Computed values

1. NbTaC [P3m1], uniaxial strain ∥ [1-100]: +2%, transverse dimensions constant: PET-OMAD-S (machine-learned potential) strain-induced change in total energy 6.302 meV atom⁻¹, uniaxial stress (+ tensile, − compressive) 7.167 GPa